First-principles data

## RhPt3 (Pm-3m)
r2SCAN results
avg. Bader vol. (Rh): 13.4 Å³
avg. Bader vol. (Pt): 15.5 Å³

## CaCoC (P-1)
r2SCAN results
density of electronic states at εF: 0.53 per eV per atom

## Rb3Y3TiSe8 (R-3m)
HSE06 results
theoretical Eg (direct): 1.77 eV
theoretical band gap with SOC: 1.62 eV
theoretical SOC-corrected minimum direct gap: 1.62 eV

## Sr2MnN3 (Cmce)
r2SCAN results
energy separation to the next valence band of the same spin: 0.00 eV

## CaOBr2 (Cm)
r2SCAN results
conduction-band mass along the layers: 1.6 m_0
m*_DOS (electrons): 1.5 m_0
300 K effective density of conduction-band states NC: 4.6e+19 per cm³
energy separation to the next conduction band: 3.19 eV
valence-band hole effective mass: 1.4 m_0
in-plane mh*: 1.3 m_0

## K2NiZr2F12·6H2O (P21/c)
r2SCAN+U results
elastic stiffness C11: 34.2 GPa
elastic stiffness C12: 21.3 GPa
elastic stiffness C13: 21.5 GPa
elastic stiffness C22: 58.5 GPa
elastic stiffness C23: 20.0 GPa
elastic stiffness C33: 54.1 GPa

## SrCu2GaAl2 (Cmcm)
r2SCAN results
absorptive part of the interband relative permittivity at 0.5 eV: 29
absorptive part of the interband relative permittivity at 0.75 eV: 24
absorptive part of the interband relative permittivity at 1 eV: 21
absorptive part of the interband relative permittivity at 1.25 eV: 35
absorptive part of the interband relative permittivity at 1.5 eV: 35
absorptive part of the interband relative permittivity at 2 eV: 29

## Ca5Ni15B4 (P63/mmc)
r2SCAN results
400–700 nm absorption cross section per volume of a sphere in water in the small-particle limit: 20 μm²/μm³
700–1350 nm absorption cross section per volume of a sphere in water in the small-particle limit: 5.0 μm²/μm³

## ScPd6Pt (P4/mmm)
r2SCAN results
CIE 1976 lightness: 81
a* coordinate in CIELAB color space: -2
b* value: -3
CIE 1976 a,b chroma: 3

## SrPt2Zn9 (I41/amd)
r2SCAN results
absorptive part of the interband relative permittivity at 3 eV: 12
absorptive part of the interband relative permittivity at 5 eV: 4.9

## FePt5 (P-62m)
r2SCAN results
unscreened intraband plasma energy: 5.05 eV
minimum unscreened plasma energy over polarizations: 4.94 eV
plasmonic quality factor −ε1/ε2 at 633 nm: 0.58
solar absorptance αs (opaque): 29 %
visible transmittance T_vis at a film thickness of 10 nm: 18 %
width of the hyperbolic frequency range: 0.00 eV

## Y2Au6In (P-3m1)
r2SCAN results
CIE 1976 lightness: 86
a* coordinate in CIELAB color space: -4
b* value: 9
CIE 1976 a,b chroma: 10

## Zr5GeSb3 (P63/mcm)
r2SCAN results
density of electronic states at εF: 0.49 per eV per atom

## Co2Sn3Se3 (R-3)
r2SCAN results
Co–Se nearest-neighbor distance: 2.38 Å
Co–Sn nearest-neighbor distance: 2.48 Å

## C7H6Cl3NO3 (P212121)
r2SCAN+rVV10 results
mean atoms-in-molecules (AIM) charge on C: 0.69 e
mean atoms-in-molecules (AIM) charge on H: 0.08 e
mean atoms-in-molecules (AIM) charge on O: -1.19 e
mean atoms-in-molecules (AIM) charge on N: -1.22 e
mean atoms-in-molecules (AIM) charge on Cl: -0.16 e

## ordered Hg0.2Cd0.8Te (R3m)
r2SCAN+rVV10 results
modulus of rigidity: 13.5 GPa
tensile modulus: 36.7 GPa
ν: 0.36
volumetric mass density: 6.18 g/cc
bulk modulus B: 42.8 GPa
universal anisotropy: 1.1

## Sc5Te6 (P-3m1)
r2SCAN+rVV10 results
Sc–Te nearest-neighbor distance: 2.91 Å

## Rh4Cu3 (I4/mmm)
r2SCAN results
absorptive part of the interband relative permittivity at 3 eV: 14
absorptive part of the interband relative permittivity at 5 eV: 4.9

## C18H10Ca2CuO14 (P-1)
r2SCAN+rVV10 results
Cu atomic magnetic moment μ(Cu): 0.67 Bohr magnetons

## ScHfIn6 (P4/mmm)
r2SCAN results
Sc 3d partial density of states at the Fermi level per eV per Sc atom: 0.49
Hf 5d partial density of states at the Fermi level per eV per Hf atom: 0.51
In 5s partial density of states at the Fermi level per eV per In atom: 0.077
In 5p partial density of states at the Fermi level per eV per In atom: 0.15

## ordered Rb0.5Na0.5FeBr4 (C2/m)
r2SCAN+U+rVV10 results
Fe–Br nearest-neighbor distance: 2.34 Å
Na–Br nearest-neighbor distance: 2.89 Å
Rb–Br nearest-neighbor distance: 3.44 Å

## CsGaGeSe3 (Cmcm)
r2SCAN+rVV10 results
m*h,∥c: 0.15 m_0
hole effective mass along [100]: 0.55 m_0
hole mass along the b-axis: 1.2 m_0

## PaOsSn (P-62m)
r2SCAN results
avg. Bader vol. (Pa): 20.6 Å³
avg. Bader vol. (Os): 23.3 Å³
avg. Bader vol. (Sn): 19.5 Å³

## C2H9Cl2NNiO4 (P21)
r2SCAN+U+rVV10 results
compression modulus: 31 GPa